Computed values

orthorhombic Nb5B6 (Cmmm, orthorhombic) (+0.5% (001) biaxial strain) was studied in MACE-MPA-0 (machine-learned potential), where its volume equals 11 Å3/atom.

orthorhombic FeRuN4 (P2_12_12, orthorhombic) was studied in HSEsol, where its theoretical band gap equals 0.0 eV.